Simulation summary

Cs2CdP2O7 [Pnma]; r²SCAN with independent particles and HSE06's gap; ε∞ (IPA) 2.50; Abbe value 65.6; spread in the absorption edge across light polarizations 0.62 eV; optical absorption coefficient α at 589 nm 0.00 per μm
NbRbB2O6 [Pmn2_1]; r²SCAN with independent particles and HSE06's gap; ε∞ (IPA) 3.10; Abbe value 33.2; spread in the absorption edge across light polarizations 0.10 eV; optical absorption coefficient α at 589 nm 0.00 per μm
Mg6Ca2SrN6 [P-3m1]; r²SCAN with independent particles and HSE06's gap; ε∞ (IPA) 4.91; Abbe value 13.3; spread in the absorption edge across light polarizations 0.06 eV; theoretical maximum solar cell efficiency for a film 500 nm thick 3.3 %; optical absorption coefficient α at 589 nm 0.00 per μm
SnZnAg2S4 [I-4]; r²SCAN with independent particles and r²SCAN's gap; ε∞ (IPA) 7.16; spread in the absorption edge across light polarizations 0.20 eV
BeNa2Cs2P2 [R-3m], gap: HSE06, wavelength: 589, thickness: 500; r²SCAN with independent particles and HSE06's gap; ε∞ (IPA) 5.17
HgSrO2 [R-3m]; r²SCAN with independent particles and HSE06's gap; ε∞ (IPA) 3.66; Abbe value 23.9; spread in the absorption edge across light polarizations 0.10 eV; theoretical maximum solar cell efficiency for a film 500 nm thick 0.0 %; optical absorption coefficient α at 589 nm 0.00 per μm
Ag3KO2 [Ibam]; an independent-particle absorption spectrum (r²SCAN, shifted to HSE06's gap); ε∞ (IPA) 5.13; static birefringence Δn (IPA) 0.088; zero-frequency IPA refractive index n(0) 2.27; spread in the absorption edge across light polarizations 0.45 eV; calculated absorption onset relative to the band gap 0.89 eV
SrSb2O2S2 [P-1]; r²SCAN+rVV10 with independent particles and HSE06's gap; ε∞ (IPA) 8.52; spread in the absorption edge across light polarizations 0.49 eV; theoretical maximum solar cell efficiency for a film 500 nm thick 21.6 %; optical absorption coefficient α at 589 nm 2.62 per μm
B3P4N3Se2 [P3]; r²SCAN with independent particles and HSE06's gap; ε∞ (IPA) 4.03; Abbe value 17.2; spread in the absorption edge across light polarizations 0.09 eV; theoretical maximum solar cell efficiency for a film 500 nm thick 1.6 %; optical absorption coefficient α at 589 nm 0.00 per μm
Te3Cl2 [P21/c]; an independent-particle absorption spectrum (r²SCAN+D4, shifted to HSE06's gap); ε∞ (IPA) 9.28; static birefringence Δn (IPA) 0.806; zero-frequency IPA refractive index n(0) 3.05; calculated absorption onset relative to the band gap 0.07 eV; vs lab value: electronic permittivity 6
B8S15 [Cm]; r²SCAN with independent particles and HSE06's gap; ε∞ (IPA) 3.24; Abbe value 12.9; spread in the absorption edge across light polarizations 0.16 eV; optical absorption coefficient α at 589 nm 0.00 per μm
TeI [C2/m]; r²SCAN+rVV10 with independent particles and HSE06's gap; ε∞ (IPA) 12.13; spread in the absorption edge across light polarizations 0.54 eV; theoretical maximum solar cell efficiency for a film 500 nm thick 22.0 %; optical absorption coefficient α at 589 nm 33.15 per μm; vs lab value: TeI (α, P-1): electronic permittivity 12
NbSe2Cl2 [C2/m]; r²SCAN+rVV10 with independent particles and HSE06's gap; ε∞ (IPA) 6.77; spread in the absorption edge across light polarizations 1.14 eV; theoretical maximum solar cell efficiency for a film 500 nm thick 19.9 %; optical absorption coefficient α at 589 nm 1.06 per μm
InKTe2 [I4/mcm]; r²SCAN+rVV10 with independent particles and HSE06's gap; ε∞ (IPA) 6.98; spread in the absorption edge across light polarizations 0.17 eV; theoretical maximum solar cell efficiency for a film 500 nm thick 8.1 %; optical absorption coefficient α at 589 nm 0.00 per μm
Cd2SeI2 [R-3m]; r²SCAN+rVV10 with independent particles and r²SCAN+rVV10's gap; ε∞ (IPA) 6.93; spread in the absorption edge across light polarizations 0.14 eV
Li2Cd3SiAs4 [C2]; r²SCAN with independent particles and r²SCAN's gap; ε∞ (IPA) 11.90; spread in the absorption edge across light polarizations 0.11 eV
ScGa2Cl4F [P4/mmm]; r²SCAN+rVV10 with independent particles and HSE06's gap; ε∞ (IPA) 4.06; Abbe value 16.3; spread in the absorption edge across light polarizations 0.75 eV; optical absorption coefficient α at 589 nm 0.00 per μm
CdP2 [Pna21]; r²SCAN+rVV10 with independent particles and HSE06's gap; ε∞ (IPA) 8.41; spread in the absorption edge across light polarizations 0.02 eV; theoretical maximum solar cell efficiency for a film 500 nm thick 10.4 %; optical absorption coefficient α at 589 nm 0.00 per μm; vs lab value: CdP2 (tetragonal): electronic permittivity 7.7 (single crystal, along c, 300 K, infrared reflectivity oscillator fit)
MoNbLiO6 [Pc]; r²SCAN with independent particles and HSE06's gap; ε∞ (IPA) 5.14; Abbe value 18.5; spread in the absorption edge across light polarizations 0.11 eV; optical absorption coefficient α at 589 nm 0.00 per μm
Pd2TeI2 [I4_1/amd]; an independent-particle absorption spectrum (r²SCAN+rVV10, shifted to HSE06's gap); ε∞ (IPA) 7.58; spread in the absorption edge across light polarizations 0.16 eV; calculated absorption onset relative to the band gap 0.24 eV
NbI2Cl3 [P2_1], gap: HSE06, wavelength: 589, thickness: 500; r²SCAN+rVV10 with independent particles and HSE06's gap; ε∞ (IPA) 5.06
ordered Ta0.5Nb0.5Cl4 [C2]; r²SCAN+rVV10 with independent particles and HSE06's gap; ε∞ (IPA) 4.79; theoretical maximum solar cell efficiency for a film 500 nm thick 7.0 %; optical absorption coefficient α at 589 nm 0.00 per μm
In2CuNaO4 [P-3m1]; an independent-particle absorption spectrum (r²SCAN, shifted to HSE06's gap); ε∞ (IPA) 3.83; static birefringence Δn (IPA) 0.125; zero-frequency IPA refractive index n(0) 1.96; spread in the absorption edge across light polarizations 0.97 eV; calculated absorption onset relative to the band gap 2.31 eV
Ge3SbTe4I [P3m1], gap: own, wavelength: 589, thickness: 500; r²SCAN+rVV10 with independent particles and r²SCAN+rVV10's gap; ε∞ (IPA) 36.70